DFT results

At the HSE06 level, Sc3Au2Pt (P4/mmm) (remark: doubtful: it includes the strain energy of another functional's geometry) shows an E_form of -1.03 eV per atom.
At the r2SCAN level, CoCuSn4 (P4/mmm, tetragonal) shows an E_form of 0.06 eV per atom.
At the PBEsol level, Ca2GeP2 (Cmc21) shows an E_form of -0.84 eV per atom.
According to LDA, BaCaSr4In2O2 (I4/mmm) has an E_form of -1.50 eV per atom.